Simulation summary

formula, symmetry, functional, volume per atom [A^3/atom]
La6Ni6P17, I-43m, r2SCAN, 18.2